We ran rev-vdW-DF2 on adsorbed CH3C(CH)C(CH2)CH3 on Ru(10-15) and found that its d(C_ads–Ru_surf), shortest is 2.11 Å, its d(H_ads–Ru_surf), shortest is 1.77 Å, its internal C-H bond length of the adsorbate is 1.25 Å and its maximum C–C bond distance in the adsorbate is 1.52 Å.